Relaxed structures from a DFT study of interstitial N at the Lomer edge dislocation in Ge (Fd-3m)

They can include metastable forms and reference structures, such as a clean host or a free molecule. Learned potentials proposed many of the starting structures, and made any amorphous part.

The defect in the dipole's cell (Ge560N, charge +3), relaxed in r2SCAN:
561
Lattice="19.962 -20.1924 -2.0262 19.9653 20.1924 1.9898 0 0 16.0607" pbc="T T T"
Ge 20.067 -18.03 -0.015
Ge 22.164 -16.589 -0.023
Ge 18.199 -16.519 -0.006
Ge 20.503 -12.266 -0.02
Ge 24.505 -12.271 -0.023
Ge 16.599 -12.209 -0.018
Ge 12.66 -12.089 -0.013
Ge 10.64 -10.767 -0.009
Ge 14.666 -10.766 -0.017
Ge 18.57 -10.791 -0.021
Ge 22.506 -10.816 -0.022
Ge 26.567 -10.846 -0.022
Ge 8.64 -6.777 -0.004
Ge 12.635 -6.776 -0.012
Ge 16.512 -6.609 -0.019
Ge 20.385 -6.487 -0.022
Ge 24.41 -6.456 -0.019
Ge 28.523 -6.335 -0.006
Ge 32.63 -6.294 -0.032
Ge 10.637 -5.478 -0.008
Ge 6.772 -5.267 -0.003
Ge 14.505 -5.267 -0.012
Ge 18.351 -5.051 -0.019
Ge 22.325 -5.029 -0.021
Ge 26.371 -4.964 -0.024
Ge 34.803 -4.946 -0.036
Ge 30.537 -4.807 -0.039
Ge 9.398 -1.314 -0.009
Ge 11.887 -1.315 -0.006
Ge 5.652 -0.82 0.001
Ge 15.636 -0.819 -0.014
Ge 1.629 -0.739 0.005
Ge 19.668 -0.743 -0.017
Ge 23.713 -0.69 -0.02
Ge 37.526 -0.67 -0.028
Ge 27.814 -0.57 -0.033
Ge 33.55 -0.462 0.014
Ge 19.683 -19.439 1.987
Ge 22.348 -15.156 1.987
Ge 18.382 -15.113 2
Ge 20.412 -13.687 1.991
Ge 24.432 -13.736 1.985
Ge 16.523 -13.578 1.989
Ge 10.639 -9.431 1.999
Ge 14.664 -9.425 1.991
Ge 18.566 -9.396 1.987
Ge 22.502 -9.365 1.986
Ge 26.56 -9.354 1.993
Ge 30.602 -9.327 1.981
Ge 8.621 -8.108 2.003
Ge 12.656 -8.106 1.996
Ge 16.593 -7.98 1.991
Ge 20.492 -7.914 1.987
Ge 24.497 -7.919 1.988
Ge 28.559 -7.841 1.992
Ge 10.641 -4.178 2
Ge 6.872 -3.907 2.006
Ge 14.412 -3.907 1.994
Ge 18.159 -3.634 1.986
Ge 22.147 -3.593 1.983
Ge 26.265 -3.493 1.979
Ge 34.95 -3.485 1.975
Ge 30.612 -3.237 1.951
Ge 8.87 -2.601 1.998
Ge 12.413 -2.603 2.002
Ge 5.194 -2.215 2.006
Ge 16.09 -2.214 1.995
Ge 20.046 -2.149 1.992
Ge 24.07 -2.107 1.987
Ge 37.146 -2.096 1.97
Ge 28.242 -1.973 1.978
Ge 32.995 -1.942 1.955
Ge 8.284 1.974 2.003
Ge 13.006 1.973 1.998
Ge 4.122 2.114 2.007
Ge 17.172 2.111 1.995
Ge 21.195 2.152 1.991
Ge 25.153 2.214 1.987
Ge 36.113 2.269 2.008
Ge 28.847 2.58 1.961
Ge 32.386 2.602 1.97
Ge 10.644 3.247 2.001
Ge 6.312 3.5 2.002
Ge 14.978 3.498 2
Ge 19.094 3.598 1.998
Ge 23.086 3.635 1.998
Ge 26.848 3.892 1.985
Ge 34.383 3.912 1.977
Ge 30.609 4.172 1.979
Ge 8.621 7.832 2.002
Ge 12.665 7.834 2
Ge 16.743 7.923 1.998
Ge 20.751 7.917 1.996
Ge 24.653 7.973 1.991
Ge 28.589 8.099 1.985
Ge 10.641 9.343 2
Ge 14.676 9.351 1.998
Ge 18.744 9.372 1.998
Ge 22.681 9.395 1.995
Ge 26.581 9.421 1.99
Ge 24.728 13.583 1.994
Ge 16.812 13.748 1.999
Ge 20.849 13.709 1.999
Ge 22.888 15.141 1.994
Ge 18.905 15.171 1.993
Ge 20.058 -18.035 3.998
Ge 22.157 -16.593 3.99
Ge 18.173 -16.545 3.992
Ge 20.508 -12.259 3.994
Ge 24.505 -12.273 3.996
Ge 16.598 -12.206 3.997
Ge 12.657 -12.087 4.003
Ge 26.567 -10.851 3.997
Ge 14.664 -10.765 3.999
Ge 18.57 -10.79 3.994
Ge 22.51 -10.813 3.994
Ge 8.642 -6.778 4.011
Ge 12.638 -6.775 4.003
Ge 16.518 -6.608 3.996
Ge 20.396 -6.484 3.992
Ge 24.43 -6.447 3.991
Ge 28.561 -6.301 3.985
Ge 32.656 -6.298 3.984
Ge 10.639 -5.478 4.007
Ge 6.773 -5.268 4.012
Ge 14.508 -5.267 4.003
Ge 18.359 -5.051 3.996
Ge 22.34 -5.027 3.993
Ge 26.401 -4.951 3.989
Ge 34.813 -4.945 3.983
Ge 30.612 -4.758 3.973
Ge 9.397 -1.314 4.006
Ge 11.887 -1.314 4.009
Ge 5.645 -0.82 4.016
Ge 15.639 -0.82 4.001
Ge 1.614 -0.741 4.018
Ge 19.675 -0.744 3.997
Ge 23.723 -0.691 3.993
Ge 37.498 -0.684 3.984
Ge 27.835 -0.559 3.987
Ge 33.392 -0.551 3.98
Ge 7.869 0.558 4.01
Ge 13.416 0.558 4.006
Ge 3.765 0.696 4.011
Ge 17.523 0.695 4.004
Ge 21.571 0.747 4.001
Ge 25.611 0.821 3.996
Ge 35.62 0.838 3.981
Ge 29.369 1.311 3.984
Ge 31.863 1.321 3.985
Ge 10.645 4.782 4.009
Ge 6.444 4.961 4.011
Ge 14.847 4.96 4.007
Ge 18.906 5.032 4.004
Ge 22.886 5.052 4.002
Ge 26.742 5.256 3.991
Ge 34.479 5.272 3.984
Ge 30.607 5.472 3.987
Ge 8.595 6.315 4.01
Ge 12.692 6.315 4.007
Ge 16.819 6.455 4.006
Ge 20.851 6.488 4.006
Ge 24.733 6.601 4
Ge 28.608 6.77 3.994
Ge 32.604 6.775 3.985
Ge 18.743 10.825 4.007
Ge 22.68 10.793 4.003
Ge 26.58 10.762 3.998
Ge 14.674 10.856 4.006
Ge 24.651 12.211 3.999
Ge 16.744 12.279 4.004
Ge 20.751 12.277 4.004
Ge 12.664 12.379 4
Ge 19.102 16.604 4.005
Ge 23.09 16.558 4.005
Ge 21.205 18.046 3.997
Ge 19.683 -19.439 6.003
Ge 22.345 -15.16 5.999
Ge 18.38 -15.115 5.99
Ge 20.411 -13.69 5.993
Ge 24.428 -13.742 5.997
Ge 16.522 -13.579 6.001
Ge 10.64 -9.431 6.015
Ge 14.665 -9.425 6.006
Ge 18.569 -9.394 6.001
Ge 22.508 -9.361 6
Ge 26.574 -9.338 5.998
Ge 30.607 -9.326 5.997
Ge 8.621 -8.108 6.019
Ge 12.657 -8.106 6.011
Ge 16.596 -7.979 6.005
Ge 20.497 -7.912 6.001
Ge 24.506 -7.912 6
Ge 28.584 -7.814 5.998
Ge 10.641 -4.178 6.015
Ge 6.871 -3.907 6.021
Ge 14.413 -3.906 6.009
Ge 18.162 -3.634 6.001
Ge 22.153 -3.593 5.999
Ge 26.272 -3.491 5.998
Ge 34.945 -3.487 5.997
Ge 30.611 -3.242 5.997
Ge 8.87 -2.601 6.013
Ge 12.413 -2.603 6.017
Ge 5.192 -2.215 6.021
Ge 16.092 -2.215 6.01
Ge 20.05 -2.149 6.007
Ge 24.076 -2.106 6.003
Ge 37.14 -2.099 5.991
Ge 28.246 -1.967 6
Ge 32.977 -1.956 5.995
Ge 8.282 1.973 6.018
Ge 13.006 1.973 6.013
Ge 4.117 2.112 6.021
Ge 17.173 2.111 6.01
Ge 21.197 2.152 6.005
Ge 25.156 2.213 6.003
Ge 36.069 2.227 5.991
Ge 28.84 2.595 5.995
Ge 32.384 2.602 5.999
Ge 10.643 3.246 6.015
Ge 6.31 3.498 6.016
Ge 14.978 3.497 6.015
Ge 19.095 3.598 6.013
Ge 23.086 3.634 6.012
Ge 26.84 3.9 6.004
Ge 34.38 3.912 5.989
Ge 30.609 4.176 5.997
Ge 8.623 7.833 6.018
Ge 12.667 7.834 6.015
Ge 16.743 7.923 6.014
Ge 20.751 7.917 6.012
Ge 24.653 7.972 6.008
Ge 28.587 8.1 6.001
Ge 10.644 9.345 6.015
Ge 14.678 9.352 6.013
Ge 18.745 9.372 6.014
Ge 22.682 9.395 6.011
Ge 26.58 9.422 6.006
Ge 30.604 9.427 5.997
Ge 24.73 13.582 6.009
Ge 16.822 13.747 6.014
Ge 20.852 13.707 6.014
Ge 22.889 15.14 6.009
Ge 18.909 15.168 6.011
Ge 20.066 -18.031 8.011
Ge 22.163 -16.591 8.005
Ge 18.198 -16.519 7.991
Ge 20.502 -12.268 8.005
Ge 24.503 -12.274 8.002
Ge 16.599 -12.209 8.011
Ge 12.66 -12.089 8.019
Ge 26.565 -10.852 7.999
Ge 14.666 -10.767 8.013
Ge 18.569 -10.792 8.007
Ge 22.505 -10.818 8.004
Ge 8.642 -6.777 8.027
Ge 12.638 -6.775 8.018
Ge 16.518 -6.608 8.011
Ge 20.396 -6.484 8.007
Ge 24.429 -6.447 8.006
Ge 28.56 -6.301 8.01
Ge 32.656 -6.298 8.007
Ge 10.639 -5.478 8.023
Ge 6.773 -5.267 8.027
Ge 14.508 -5.267 8.018
Ge 18.358 -5.051 8.011
Ge 22.34 -5.027 8.009
Ge 26.401 -4.952 8.008
Ge 34.813 -4.945 8.008
Ge 30.611 -4.758 8.02
Ge 9.396 -1.314 8.021
Ge 11.887 -1.314 8.024
Ge 5.645 -0.82 8.03
Ge 15.639 -0.82 8.015
Ge 1.614 -0.741 8.034
Ge 19.675 -0.744 8.012
Ge 23.723 -0.691 8.009
Ge 37.498 -0.684 8.002
Ge 27.835 -0.559 8.011
Ge 33.392 -0.55 8.011
Ge 7.869 0.558 8.025
Ge 13.416 0.557 8.021
Ge 3.764 0.696 8.026
Ge 17.522 0.695 8.019
Ge 21.571 0.747 8.016
Ge 25.611 0.821 8.014
Ge 35.62 0.838 7.998
Ge 29.369 1.311 8.007
Ge 31.863 1.322 8.013
Ge 10.645 4.781 8.023
Ge 6.443 4.96 8.024
Ge 14.847 4.96 8.021
Ge 18.906 5.032 8.019
Ge 22.886 5.051 8.017
Ge 26.742 5.256 8.015
Ge 34.478 5.272 7.998
Ge 30.606 5.472 8.007
Ge 8.596 6.313 8.024
Ge 12.693 6.315 8.022
Ge 16.82 6.455 8.021
Ge 20.851 6.488 8.02
Ge 24.732 6.601 8.019
Ge 28.608 6.771 8.009
Ge 32.603 6.775 7.999
Ge 18.744 10.825 8.022
Ge 22.681 10.792 8.019
Ge 26.581 10.762 8.014
Ge 14.677 10.856 8.021
Ge 24.652 12.21 8.015
Ge 16.746 12.28 8.021
Ge 20.753 12.277 8.02
Ge 12.667 12.379 8.022
Ge 19.099 16.603 8.022
Ge 23.087 16.558 8.02
Ge 21.201 18.045 8.013
Ge 19.701 -19.435 10.017
Ge 22.349 -15.157 10.014
Ge 18.38 -15.121 10.015
Ge 20.409 -13.692 10.013
Ge 24.432 -13.736 10.012
Ge 16.525 -13.58 10.017
Ge 10.64 -9.431 10.03
Ge 14.664 -9.426 10.021
Ge 18.566 -9.397 10.015
Ge 22.5 -9.368 10.01
Ge 26.559 -9.355 10.003
Ge 30.601 -9.327 10.012
Ge 8.621 -8.108 10.034
Ge 12.657 -8.106 10.026
Ge 16.593 -7.98 10.019
Ge 20.491 -7.916 10.014
Ge 24.495 -7.921 10.01
Ge 28.558 -7.842 10.003
Ge 10.64 -4.178 10.03
Ge 6.871 -3.907 10.036
Ge 14.412 -3.907 10.024
Ge 18.159 -3.634 10.016
Ge 22.147 -3.593 10.014
Ge 26.264 -3.493 10.016
Ge 34.949 -3.484 10.018
Ge 30.612 -3.237 10.04
Ge 8.87 -2.601 10.028
Ge 12.413 -2.603 10.032
Ge 5.193 -2.215 10.036
Ge 16.09 -2.214 10.025
Ge 20.046 -2.149 10.022
Ge 24.07 -2.107 10.018
Ge 37.145 -2.096 10.011
Ge 28.242 -1.973 10.021
Ge 32.994 -1.941 10.035
Ge 8.283 1.973 10.033
Ge 13.006 1.973 10.028
Ge 4.121 2.113 10.035
Ge 17.172 2.111 10.024
Ge 21.195 2.152 10.02
Ge 25.153 2.214 10.019
Ge 36.112 2.269 9.976
Ge 28.846 2.579 10.029
Ge 32.385 2.602 10.029
Ge 10.644 3.246 10.03
Ge 6.312 3.498 10.031
Ge 14.977 3.497 10.03
Ge 19.094 3.598 10.028
Ge 23.085 3.635 10.026
Ge 26.848 3.892 10.024
Ge 34.383 3.912 10.001
Ge 30.608 4.172 10.014
Ge 8.622 7.832 10.03
Ge 12.666 7.834 10.029
Ge 16.743 7.923 10.028
Ge 20.751 7.916 10.027
Ge 24.653 7.973 10.025
Ge 28.589 8.099 10.017
Ge 10.643 9.344 10.031
Ge 14.677 9.352 10.029
Ge 18.745 9.372 10.029
Ge 22.681 9.395 10.028
Ge 26.581 9.421 10.022
Ge 30.605 9.425 10.012
Ge 24.729 13.583 10.024
Ge 16.821 13.747 10.031
Ge 20.852 13.707 10.03
Ge 22.889 15.14 10.025
Ge 18.909 15.169 10.029
Ge 20.071 -18.029 12.029
Ge 22.166 -16.589 12.021
Ge 18.192 -16.531 12.023
Ge 20.503 -12.267 12.023
Ge 24.505 -12.271 12.021
Ge 16.599 -12.21 12.027
Ge 12.661 -12.089 12.033
Ge 10.641 -10.767 12.037
Ge 14.667 -10.767 12.028
Ge 18.57 -10.792 12.024
Ge 22.506 -10.816 12.021
Ge 26.566 -10.847 12.019
Ge 8.64 -6.777 12.041
Ge 12.635 -6.776 12.033
Ge 16.512 -6.61 12.026
Ge 20.385 -6.488 12.02
Ge 24.409 -6.457 12.015
Ge 28.522 -6.336 12
Ge 32.628 -6.294 12.023
Ge 10.637 -5.478 12.038
Ge 6.772 -5.267 12.043
Ge 14.504 -5.267 12.033
Ge 18.35 -5.052 12.026
Ge 22.324 -5.029 12.023
Ge 26.369 -4.964 12.021
Ge 34.802 -4.946 12.026
Ge 30.535 -4.806 12.031
Ge 9.397 -1.314 12.036
Ge 11.887 -1.315 12.039
Ge 5.651 -0.82 12.046
Ge 15.635 -0.819 12.03
Ge 1.628 -0.739 12.049
Ge 19.668 -0.743 12.026
Ge 23.713 -0.689 12.022
Ge 37.525 -0.671 12.014
Ge 27.813 -0.571 12.032
Ge 33.551 -0.462 11.979
Ge 7.872 0.559 12.04
Ge 13.414 0.558 12.036
Ge 3.773 0.697 12.041
Ge 17.519 0.695 12.034
Ge 21.565 0.747 12.03
Ge 25.607 0.817 12.025
Ge 35.695 0.903 11.971
Ge 29.389 1.271 12.029
Ge 31.886 1.291 12.028
Ge 10.645 4.782 12.038
Ge 6.444 4.961 12.039
Ge 14.847 4.96 12.036
Ge 18.907 5.031 12.034
Ge 22.887 5.05 12.033
Ge 26.744 5.254 12.029
Ge 34.483 5.268 12.014
Ge 30.611 5.472 12.021
Ge 8.595 6.314 12.038
Ge 12.692 6.315 12.037
Ge 16.819 6.455 12.036
Ge 20.852 6.487 12.036
Ge 24.734 6.599 12.034
Ge 28.61 6.769 12.025
Ge 32.608 6.773 12.015
Ge 18.743 10.826 12.037
Ge 22.679 10.794 12.035
Ge 26.58 10.763 12.029
Ge 14.674 10.856 12.037
Ge 24.651 12.211 12.03
Ge 16.744 12.28 12.038
Ge 20.751 12.278 12.037
Ge 12.663 12.379 12.043
Ge 19.102 16.604 12.039
Ge 23.089 16.558 12.036
Ge 21.204 18.046 12.029
Ge 19.702 -19.435 14.034
Ge 22.349 -15.156 14.031
Ge 18.38 -15.12 14.036
Ge 20.41 -13.691 14.031
Ge 24.432 -13.736 14.029
Ge 16.524 -13.58 14.034
Ge 10.64 -9.431 14.045
Ge 14.664 -9.426 14.036
Ge 18.566 -9.396 14.031
Ge 22.501 -9.366 14.029
Ge 26.563 -9.347 14.029
Ge 30.598 -9.328 14.027
Ge 8.621 -8.108 14.049
Ge 12.657 -8.106 14.041
Ge 16.594 -7.98 14.035
Ge 20.491 -7.914 14.031
Ge 24.496 -7.917 14.03
Ge 28.563 -7.829 14.028
Ge 10.638 -4.178 14.045
Ge 14.405 -3.908 14.039
Ge 18.141 -3.636 14.031
Ge 22.102 -3.598 14.029
Ge 26.145 -3.509 14.028
Ge 34.985 -3.472 14.027
Ge 30.312 -3.275 14.027
Ge 8.87 -2.6 14.044
Ge 12.409 -2.603 14.047
Ge 16.079 -2.214 14.04
Ge 20.021 -2.15 14.037
Ge 24.007 -2.114 14.033
Ge 37.165 -2.09 14.021
Ge 28.08 -2.02 14.031
N 31.413 -1.879 14.018
Ge 33.198 -1.753 14.025
Ge 8.284 1.974 14.048
Ge 13.006 1.973 14.043
Ge 17.172 2.111 14.04
Ge 21.196 2.152 14.036
Ge 25.157 2.209 14.033
Ge 36.106 2.251 14.022
Ge 28.857 2.578 14.025
Ge 32.393 2.596 14.029
Ge 10.644 3.248 14.046
Ge 6.313 3.5 14.046
Ge 14.978 3.497 14.045
Ge 19.095 3.597 14.043
Ge 23.089 3.632 14.042
Ge 26.853 3.886 14.035
Ge 34.389 3.907 14.02
Ge 30.617 4.17 14.027
Ge 8.621 7.832 14.046
Ge 12.665 7.834 14.045
Ge 16.742 7.922 14.043
Ge 20.751 7.917 14.042
Ge 24.652 7.974 14.038
Ge 28.589 8.101 14.032
Ge 10.64 9.343 14.046
Ge 14.676 9.351 14.044
Ge 18.743 9.372 14.045
Ge 22.681 9.396 14.042
Ge 26.581 9.422 14.036
Ge 24.728 13.583 14.039
Ge 16.812 13.749 14.046
Ge 20.848 13.71 14.046
Ge 22.888 15.141 14.041
Ge 18.905 15.172 14.046
Ge 6.873 -3.907 14.052
Ge 5.198 -2.214 14.051
Ge 4.124 2.114 14.051
Ge 21.566 0.747 16.047
Ge 25.607 0.818 16.046
Ge 29.389 1.272 16.023
Ge 31.887 1.291 16.03
Ge 18.907 5.032 16.049
Ge 22.887 5.05 16.046
Ge 26.744 5.254 16.037
Ge 34.483 5.268 16.03
Ge 30.611 5.472 16.033
Ge 24.734 6.599 16.045
Ge 28.611 6.769 16.038
Ge 32.608 6.773 16.03
Ge 22.679 10.794 16.049
Ge 26.58 10.763 16.044
Ge 24.651 12.211 16.045
Ge 21.216 18.048 16.044
Ge 7.872 0.559 16.056
Ge 13.414 0.558 16.052
Ge 3.773 0.698 16.058
Ge 17.519 0.695 16.05
Ge 35.695 0.903 16.069
Ge 10.645 4.782 16.054
Ge 6.444 4.961 16.055
Ge 14.847 4.96 16.052
Ge 8.595 6.315 16.055
Ge 12.692 6.315 16.053
Ge 16.819 6.455 16.052
Ge 20.852 6.487 16.051
Ge 18.741 10.827 16.052
Ge 14.672 10.856 16.052
Ge 16.741 12.279 16.051
Ge 20.75 12.278 16.051
Ge 12.66 12.374 16.052
Ge 19.117 16.614 16.053
Ge 23.097 16.559 16.051
